First-principles data

At the DFT-r2SCAN level, the AgAl$_{5}$(100) surface (#12) (14.1 Å film) (remark: doubtful: it includes the strain energy of another functional's geometry) shows a surface energy of 0.95 J/m².
In the lab, O2Si (amorphous) shows an ionisation energy of 9.4 eV. According to DFT (LDA), a (100) slab of stishovite (O$_{2}$Si) (12.6 Å film) has an ionization potential of 8.80 eV.
At the DFT-PBE level, AlAs$_{3}$GaIn (#156) shows a lattice constant a of 4.162 Å, a lattice constant c of 10.22 Å, a density of 4.724 g/cm³, a mean distance to the nearest neighbour of 2.512 Å and a shortest distance between two atoms of 2.468 Å.
At the DFT-PBE level, a W-for-Ta substitution (WTa) in Ge$_{6}$NbTa$_{2}$ (#21) (1 in 8) shows a substitution energy of 1.06 eV.
According to DFT-PBE, AsCs$_{2}$H$_{4}$O$_{8}$P (#6) has a formation energy of -1.61 eV per atom.
According to DFT-PBE, Hf$_{3}$Si$_{8}$Ta$_{3}$Ti$_{2}$ (#25) has a volume of 16.4 Å³ per atom.
According to DFT-r2SCAN, In$_{7}$Pt$_{3}$ (#229) (remark: doubtful) has a density of states within about 0.4 eV of the Fermi level of 0.233 states/eV per atom.
At the PW91 level, a neutral N vacancy (VN) in NTi (32-atom cell) shows a density of states within about 0.4 eV of the Fermi level of 0.415 states/eV per atom.
At the DFT (LDA) level, Hf$_{2}$SSe$_{5}$Zr (#8) (remark: doubtful: it includes the strain energy of another functional's geometry) shows a formation energy of -1.44 eV per atom.
According to SevenNet-0 (machine-learned potential), FeCo4 (I4/mmm) has a bulk modulus of 165 GPa.
At the DFT-PBE level, the HfN$_{2}$V(11$\bar{2}$0) surface (#187) (7.3 Å film) (remark: doubtful: it includes the strain energy of another functional's geometry) shows a surface energy of 2.11 J/m².
According to r²SCAN+SOC, the (010) surface of TaNbAsP (Imm2) (10.2 Å film) (remark: doubtful: it includes the strain energy of another functional's geometry) has a surface energy of 2.67 J/m².
At the DFT (LDA) level, YScO3 (R-3) shows a volume of 12.5 Å³ per atom.
According to DFT-PBE, a P substitutional (PGe) in Ge (#164) (under -2% of biaxial strain in the (0001) plane, 1 in 36) (remark: doubtful) has a substitution energy of 0.31 eV.
According to DFT-PBEsol, the O$_{4}$SiTi(100) surface (#65) (6.3 Å film) has an electron affinity of 4.77 eV.
In experiments on the (110) surface of GaSb (F-43m), the work function is 4.76 eV (single crystal, (110) face, p-type). According to PBE+D3(BJ), the GaSb(110) surface (6.4 Å film) has a work function of 4.60 eV.
At the PW91 level, the Ba$_{6}$GeI$_{4}$Si(010) surface (#43) (3.6 Å film) (remark: doubtful: it includes the strain energy of another functional's geometry) shows a surface energy of 0.35 J/m².
At the DFT (LDA) level, Ag$_{2}$Cl$_{6}$Re (#148) shows a calculated band gap of 0.24 eV.
According to vdW-DF-C09, F$_{2}$H$_{4}$N$_{2}$Sn (#12) (remark: doubtful) has a hole mass (harmonic mean over directions) of 0.996 m_e.
According to DFT-PBEsol, a Ga-for-Ge substitution (GaGe) (next to 2 S and 2 Se) in Ge$_{2}$SSe$_{3}$ (#5) (1 in 12) (remark: doubtful: the moment doesn't fit the electron count, so bands are partly filled on this k-mesh) has a net spin moment of the cell of 0.680 μB and a largest spin moment on one atom of 0.052 μB.
At the DFT-PBE level, AsIn$_{4}$Sb$_{3}$ (#215) (remark: doubtful: the k-mesh, or the interpolation on it, may be too coarse) shows a shear modulus (Hill average) of 14.56 GPa, a Young's modulus (Hill average) of 38.88 GPa, a Poisson's ratio (Hill average) of 0.335, a Vickers hardness (empirical estimate) of 2.199 GPa, a longitudinal speed of sound in a polycrystal of 3.319 km/s and a transverse speed of sound in a polycrystal of 1.653 km/s.
At the MACE-MPA-0 (machine-learned potential) level, HfGeSi4N8 (Pm) shows a bulk modulus of 184 GPa.
According to DFT (LDA), the B2 AlIr(110) surface (19.0 Å film) (remark: doubtful: it includes the strain energy of another functional's geometry) has a surface energy of 2.09 J/m².
According to LAK, PdTa2S4Se2 (Cm) (remark: doubtful: it includes the strain energy of another functional's geometry) has a formation energy of -0.85 eV per atom.